Simulation summary

## isolated neutral Mo–Mo diatomic system, lowest electronic state found, spin-unrestricted
scalar-relativistic PBE0 results
remark: unlike r2SCAN's
net number of unpaired spins (0.5 Å apart): 0.00
net number of unpaired spins (0.7 Å apart): 0.00

## an isolated pair of neutral Al and Kr atoms, lowest electronic state found, spin-unrestricted
scalar-relativistic r2SCAN results
net number of unpaired spins (0.5 Å apart): 3
net number of unpaired spins (0.6 Å apart): 3
net number of unpaired spins (0.7 Å apart): 1
net number of unpaired spins (0.8 Å apart): 1
net number of unpaired spins (0.9 Å apart): 1
net number of unpaired spins (1 Å apart): 1

## two-atom system of uncharged Mg and Ar in free space, lowest electronic state found, spin-unrestricted
scalar-relativistic r2SCAN results
net number of unpaired spins (0.5 Å apart): 2
net number of unpaired spins (0.6 Å apart): 2
net number of unpaired spins (0.7 Å apart): 0.00
net number of unpaired spins (0.8 Å apart): 0.00
net number of unpaired spins (0.9 Å apart): 0.00
net number of unpaired spins (1 Å apart): 0.00

## an isolated pair of neutral Ni atoms, lowest electronic state found, spin-unrestricted
scalar-relativistic r2SCAN results
remark: spin-contaminated, so the true ground state's may differ
net number of unpaired spins (0.3 Å apart): 0.00
net number of unpaired spins (0.35 Å apart): 0.00

## an isolated pair of neutral Be and Ge atoms, lowest electronic state found, spin-unrestricted
scalar-relativistic r2SCAN results
net number of unpaired spins (0.1 Å apart): 0.00
net number of unpaired spins (0.125 Å apart): 0.00
net number of unpaired spins (0.15 Å apart): 0.00
net number of unpaired spins (0.2 Å apart): 0.00
net number of unpaired spins (0.25 Å apart): 0.00
net number of unpaired spins (0.3 Å apart): 0.00

## two-atom system of uncharged Br and I in free space, lowest electronic state found, spin-unrestricted
scalar-relativistic Hartree-Fock results
remark: unlike r2SCAN's
net number of unpaired spins (0.7 Å apart): 4

## an isolated pair of neutral I and Os atoms, lowest electronic state found, spin-unrestricted
scalar-relativistic CCSD(T) results
remark: unlike r2SCAN's
net number of unpaired spins (1.2 Å apart): 1
net number of unpaired spins (1.6 Å apart): 1

## an isolated pair of neutral Mo and Bi atoms, lowest electronic state found, spin-unrestricted
scalar-relativistic MP2 results
remark: unlike r2SCAN's
net number of unpaired spins (0.5 Å apart): 3

## two-atom system of uncharged Fe and Ga in free space, lowest electronic state found, spin-unrestricted
scalar-relativistic r2SCAN results
net number of unpaired spins (0.25 Å apart): 1
net number of unpaired spins (0.3 Å apart): 1
net number of unpaired spins (0.35 Å apart): 1
net number of unpaired spins (0.4 Å apart): 1
net number of unpaired spins (0.45 Å apart): 1
net number of unpaired spins (0.5 Å apart): 1

## two-atom system of uncharged Ne and Sr in free space, lowest electronic state found, spin-unrestricted
scalar-relativistic r2SCAN results
net number of unpaired spins (1.8 Å apart): 0.00
net number of unpaired spins (2 Å apart): 0.00
net number of unpaired spins (2.2 Å apart): 0.00
net number of unpaired spins (2.4 Å apart): 0.00
net number of unpaired spins (2.6 Å apart): 0.00
net number of unpaired spins (2.8 Å apart): 0.00

## an isolated pair of neutral Cd and Hf atoms, lowest electronic state found, spin-unrestricted
scalar-relativistic ωB97M-V results
remark: unlike r2SCAN's
net number of unpaired spins (2 Å apart): 2

## two-atom system of uncharged Pt and Pb in free space, lowest electronic state found, spin-unrestricted
scalar-relativistic r2SCAN results
remark: spin-contaminated, so the true ground state's may differ
net number of unpaired spins (0.5 Å apart): 0.00

## two-atom system of uncharged Cr and Ta in free space, lowest electronic state found, spin-unrestricted
scalar-relativistic PBE0 results
remark: unlike r2SCAN's
net number of unpaired spins (0.4 Å apart): 1

## two-atom system of uncharged Os and Au in free space, lowest electronic state found, spin-unrestricted
scalar-relativistic r2SCAN results
net number of unpaired spins (0.45 Å apart): 1
net number of unpaired spins (0.5 Å apart): 1
net number of unpaired spins (0.6 Å apart): 1
net number of unpaired spins (0.7 Å apart): 3
net number of unpaired spins (0.8 Å apart): 3
net number of unpaired spins (0.9 Å apart): 3

## an isolated pair of neutral Co and Tl atoms, lowest electronic state found, spin-unrestricted
scalar-relativistic MP2 results
remark: less sure, as one determinant describes the pair poorly; unlike r2SCAN's
net number of unpaired spins (1.4 Å apart): 2

## two-atom system of uncharged O and F in free space, lowest electronic state found, spin-unrestricted
scalar-relativistic r2SCAN results
net number of unpaired spins (0.8 Å apart): 1
net number of unpaired spins (0.9 Å apart): 1
net number of unpaired spins (1 Å apart): 1
net number of unpaired spins (1.1 Å apart): 1
net number of unpaired spins (1.2 Å apart): 1

## two-atom system of uncharged Li and Ba in free space, lowest electronic state found, spin-unrestricted
scalar-relativistic Hartree-Fock results
remark: unlike r2SCAN's
net number of unpaired spins (0.1 Å apart): 5
net number of unpaired spins (0.125 Å apart): 1
net number of unpaired spins (0.35 Å apart): 1
net number of unpaired spins (0.4 Å apart): 1
net number of unpaired spins (2.4 Å apart): 1

## an isolated pair of neutral Mn and Pt atoms, lowest electronic state found, spin-unrestricted
scalar-relativistic r2SCAN results
net number of unpaired spins (0.7 Å apart): 3
net number of unpaired spins (0.8 Å apart): 3
net number of unpaired spins (0.9 Å apart): 3
net number of unpaired spins (1 Å apart): 3
net number of unpaired spins (1.1 Å apart): 3
net number of unpaired spins (1.2 Å apart): 1

## an isolated pair of neutral Si and Sn atoms, lowest electronic state found, spin-unrestricted
scalar-relativistic r2SCAN results
remark: the basis may hold a barely bound electron too tightly
net number of unpaired spins (0.45 Å apart): 2

## two-atom system of uncharged Ge and Se in free space, lowest electronic state found, spin-unrestricted
scalar-relativistic r2SCAN results
net number of unpaired spins (0.25 Å apart): 0.00
net number of unpaired spins (0.3 Å apart): 2
net number of unpaired spins (0.35 Å apart): 2
net number of unpaired spins (0.4 Å apart): 2
net number of unpaired spins (0.45 Å apart): 2
net number of unpaired spins (0.5 Å apart): 2

## two-atom system of uncharged Na and Hg in free space, lowest electronic state found, spin-unrestricted
scalar-relativistic LDA results
remark: unlike r2SCAN's
net number of unpaired spins (0.8 Å apart): 1
net number of unpaired spins (1.1 Å apart): 1

## an isolated pair of neutral He and Pt atoms, lowest electronic state found, spin-unrestricted
scalar-relativistic MP2 results
remark: unlike r2SCAN's
net number of unpaired spins (1.8 Å apart): 0.00

## two-atom system of uncharged Tc and Sn in free space, lowest electronic state found, spin-unrestricted
scalar-relativistic r2SCAN results
remark: spin-contaminated, so the true ground state's may differ
net number of unpaired spins (0.45 Å apart): 1
net number of unpaired spins (2.2 Å apart): 3
net number of unpaired spins (2.4 Å apart): 3

## an isolated pair of neutral Tc and Tl atoms, lowest electronic state found, spin-unrestricted
scalar-relativistic MP2 results
remark: unlike r2SCAN's
net number of unpaired spins (1.1 Å apart): 0.00
net number of unpaired spins (1.5 Å apart): 0.00
net number of unpaired spins (1.8 Å apart): 2

## two-atom system of uncharged Kr and Ru in free space, lowest electronic state found, spin-unrestricted
scalar-relativistic r2SCAN results
net number of unpaired spins (0.4 Å apart): 2
net number of unpaired spins (0.45 Å apart): 0.00
net number of unpaired spins (0.5 Å apart): 0.00
net number of unpaired spins (0.6 Å apart): 0.00
net number of unpaired spins (0.7 Å apart): 0.00
net number of unpaired spins (0.8 Å apart): 0.00

## two-atom system of uncharged Rh and Hg in free space, lowest electronic state found, spin-unrestricted
scalar-relativistic r2SCAN results
net number of unpaired spins (2 Å apart): 1
net number of unpaired spins (2.2 Å apart): 1
net number of unpaired spins (2.6 Å apart): 3

## an isolated pair of neutral Ne and Re atoms, lowest electronic state found, spin-unrestricted
scalar-relativistic MP2 results
remark: unlike r2SCAN's
net number of unpaired spins (1.2 Å apart): 1
net number of unpaired spins (1.6 Å apart): 5

## two-atom system of uncharged Li and Xe in free space, lowest electronic state found, spin-unrestricted
scalar-relativistic r2SCAN results
net number of unpaired spins (2.4 Å apart): 1
net number of unpaired spins (2.6 Å apart): 1
net number of unpaired spins (2.8 Å apart): 1
net number of unpaired spins (3 Å apart): 1
net number of unpaired spins (3.25 Å apart): 1
net number of unpaired spins (3.5 Å apart): 1

## two-atom system of uncharged F and Sn in free space, lowest electronic state found, spin-unrestricted
scalar-relativistic r2SCAN results
net number of unpaired spins (0.2 Å apart): 1
net number of unpaired spins (0.25 Å apart): 1
net number of unpaired spins (0.3 Å apart): 1
net number of unpaired spins (0.35 Å apart): 1
net number of unpaired spins (0.4 Å apart): 3
net number of unpaired spins (0.45 Å apart): 3

## an isolated pair of neutral Ba and Tl atoms, lowest electronic state found, spin-unrestricted
scalar-relativistic LDA results
remark: unlike r2SCAN's
net number of unpaired spins (1 Å apart): 3
net number of unpaired spins (2.2 Å apart): 1

## two-atom system of uncharged Ni and I in free space, lowest electronic state found, spin-unrestricted
scalar-relativistic Hartree-Fock results
remark: unlike r2SCAN's
net number of unpaired spins (0.3 Å apart): 1
net number of unpaired spins (0.35 Å apart): 3
net number of unpaired spins (2 Å apart): 3
net number of unpaired spins (2.2 Å apart): 3

## an isolated pair of neutral Rh and Te atoms, lowest electronic state found, spin-unrestricted
scalar-relativistic r2SCAN results
net number of unpaired spins (1 Å apart): 1
net number of unpaired spins (1.1 Å apart): 1
net number of unpaired spins (1.2 Å apart): 1
net number of unpaired spins (1.3 Å apart): 3
net number of unpaired spins (1.4 Å apart): 3
net number of unpaired spins (1.5 Å apart): 1